Relaxed structures from a DFT study of the aqueous cleavage of the Al-O bond of Al(OH)2(H2O)-OSi(OH)3 (a cluster model of a silicate of Al) by HF2⁻ with NH4⁺; 3 further explicit waters, its parts already together

They can include metastable forms and fragments. Learned potentials proposed many of the starting structures.

An intermediate (1 Al, 2 F, 18 H, 1 N, 10 O and 1 Si atoms, singlet), relaxed in B3LYP-D4 in a continuum of water:
33
pbc="F F F"
O -0.621 2.889 -2.669
Si -0.1 2 -1.382
O 1.23 2.716 -0.755
O -1.396 2.136 -0.362
O 0.19 0.468 -1.749
Al 0.109 -1.219 -1.271
O -0.578 -1.668 0.329
O 1.907 -1.137 -0.501
O 1.443 -2.459 1.905
F 2.871 1.055 0.288
F 0.612 -2.505 -2.305
N 1.735 0.358 2.595
O -0.994 0.556 1.79
O -3.399 0.492 -1.326
O -1.686 -1.354 -2.158
H -0.897 -0.304 1.29
H 1.906 2.098 -0.345
H -1.302 1.642 0.495
H -1.447 -2.093 0.301
H 2.033 -1.724 0.275
H 1.511 -3.406 2.097
H 2.099 0.779 3.454
H 0.575 -2.326 1.441
H 2.258 0.71 1.749
H 1.823 -0.671 2.634
H -2.115 -2.224 -2.163
H 0.725 0.579 2.477
H -0.008 3.012 -3.408
H -1.729 0.426 2.408
H 2.294 -0.238 -0.233
H -3.894 0.922 -2.04
H -2.381 -0.689 -1.872
H -2.774 1.18 -0.99
